DFT results

With r2SCAN meta-GGA, we obtain for a (100)-oriented surface of Cu2HfSi2 [I4/mmm] (thickness t = 3.7 Å) an E_surf of 1.9 J m-2.

Calculations on RuIrCu2Al8 [P422] with DFT-LDA yield a DOS near E_F (about ±0.4 eV) of 0.440 states/eV per atom.

Calculations on a sheet of ordered In0.5Ga0.5Te [P3m1] (2-layer stack) with rev-vdW-DF2 (remark: doubtful) yield an E_vac − E_CBM of 4.3 eV.

With DFT (PBEsol), we obtain for Mn substituting for Ir (site 2 of 2) in Ru3Ir2 [P-6m2] (8.33% Mn) a DOS near E_F (about ±0.4 eV) of 0.875 states/eV per atom.

With DFT (PBEsol), we obtain for a (010)-oriented surface of ZnHgBe2S4 [Cm] (thickness t = 3.7 Å) an E_vac − E_VBM of 6.5 eV.

Calculations on a (110)-oriented surface of AgScSrSeTe2 [Cmcm] (thickness t = 8.1 Å) with r2SCAN+D3(BJ)-ATM yield an E_vac − E_CBM of 3.6 eV.

With HSE06 hybrid DFT, we obtain for C_N^0 (site 4 of 5) in TiHf5CN5 [Pm] (cell size N_atoms = 24) a DOS near E_F (about ±0.4 eV) of 0.240 states/eV per atom.

Calculations on a (001)-oriented surface of wolframite-type MoFeO4 [P2/c] (thickness t = 9.8 Å) with r2SCAN meta-GGA yield a mean nearest-neighbour (NN) spacing of 1.835 angstrom, a height difference between the highest and lowest nuclei in the film of 10.06 angstrom and a shortest interatomic distance of 1.692 angstrom.

Calculations on a (11-20)-oriented surface of RuMoGe [P-6m2] (thickness t = 10.5 Å) with r2SCAN meta-GGA yield a DOS near E_F (about ±0.2 eV) of 0.686 states/eV per atom.

Calculations on the (001) surface of CsVS2 [C2/c] (10.3 Å film) with r2SCAN+SOC yield an E_vac − E_VBM of 4.2 eV.

With HSE06 hybrid DFT, we obtain for Ta5Co [Cmmm] a calculated energy band gap of 0.0 eV.

Calculations on Ga_Sn in Sn2AlMgSr [I-4m2] (1-in-10 replacement) with DFT (PBEsol) yield a DOS near E_F (about ±0.4 eV) of 0.404 states/eV per atom.

Calculations on Ir8Fe3 [C2/m] with HSE06 hybrid DFT (remark: doubtful: it includes the strain energy of another functional's geometry) yield an E_f of -0.1 eV atom⁻¹.

With DFT (PBEsol), we obtain for V_Ga^0 in Ga2AuSe4 [P-42m] (28-atom supercell, elemental reference states) an E_form of 2.2 eV.

With DD-PBE0, we obtain for alpha-Mg2C3 a calculated largest spacing between adjacent energy levels near the Fermi level of 2.726 eV and a calculated energy separation between the highest filled and lowest empty states of 2.726 eV.

Calculations on a sheet of CrClBr2 [C2/m] (1 layer) with r2SCAN+rVV10 yield an E_vac − E_CBM of 4.9 eV.

Calculations on Pb_Ga in Al5Ga [P-3m1] (1-in-4 replacement) with vdW-DF-cx (remark: doubtful: it includes the strain energy of another functional's geometry) yield an energy of substitution of 1.2 eV.

With r2SCAN meta-GGA, we obtain for GaRbH [C2/m] (remark: doubtful) a mean nearest-neighbour (NN) spacing of 2.078 angstrom.

With r2SCAN meta-GGA, we obtain for V_I^0 in Rb3OI [P63/mmc] (30-atom supercell, elemental reference states) an E_form of 4.0 eV.

Calculations on Al_Si (next to 4 Ni and 6 V) in NiVSi [P3m1] (1-in-12 replacement) with DFT (PBEsol) yield a cell parameter a of 3.795 angstrom, a unit cell dimension c of 9.673 angstrom, a ⟨d_NN⟩ (dopant site, 10-fold coordination) of 2.589 angstrom and a relative change in volume per atom of 0.540 %.

With PET-OMAD-S (machine-learned potential), we obtain for SnPbZn2Te4 [P2/m] an E_f of -0.2 eV atom⁻¹.

With r2SCAN+D3(BJ), we obtain for NbZrHf2S8 [P-3m1] a cell parameter a of 3.580 angstrom and a unit cell dimension c of 23.46 angstrom.

Calculations on a (100)-oriented surface of LaSrSi4 [I-4m2] (thickness t = 4.4 Å) with MS-PBEl (remark: doubtful: it includes the strain energy of another functional's geometry) yield an E_surf of 0.9 J m-2.

With optB88-vdW, we obtain for a (010)-oriented surface of NbZr3Hf [P-1] (thickness t = 21.0 Å) a DOS near E_F (about ±0.2 eV) of 1.327 states/eV per atom.

Calculations on a (11-20)-oriented surface of ScRbTe2 [R-3m] (thickness t = 6.4 Å) with r2SCAN+D3(BJ)-ATM yield an E_surf of 0.5 J m-2.

With r2SCAN meta-GGA, we obtain for a (100) film of Sc2Pt5Zn (about 8 Å thick (on the ordered crystal's own axes), with Rh for the outermost Pt) a DOS near E_F (about ±0.2 eV) of 0.469 states/eV per atom.

Calculations on CrTiC [R3m] with r2SCAN meta-GGA yield a DOS near E_F (about ±0.2 eV) of 0.813 states/eV per atom and a mean Fermi velocity ⟨v_F⟩ of 2.399 10⁵ m/s.

Calculations on Au_Pd in Al2PdPtZr2 [P-6m2] (1-in-6 replacement) with r2SCAN meta-GGA (remark: doubtful) yield an energy of substitution of 0.2 eV.

Calculations on a (010)-oriented surface of wurtzite-derived BeSiN2 (thickness t = 11.5 Å) with HSE12s yield a calculated energy band gap of 4.9 eV.

Calculations on a (111)-oriented surface of In3Yb [Pm-3m] (thickness t = 5.3 Å) with r2SCAN+SOC yield an E_surf of 0.7 J m-2.

Calculations on InRh3Mg2 [Cmmm] with PET-OMat-S (machine-learned potential) yield a V/N of 16 A^3/atom.

With r2SCAN meta-GGA, we obtain for a (010) film of AgAu2SrGe (~9 Å slab cut parallel to {100} of the tetragonal parent structure, with Sn occupying the outermost Ge sites) an electron work function of 3.7 eV.